First-principles data

TaIrCuIn [F-43m]; WC; ΔEf -0.2 eV/atom
trigonal BiZn₂Rh₃ [P3̄m1]; rSCAN (remark: doubtful: it includes the strain energy of another functional's geometry); ΔEf -0.3 eV/atom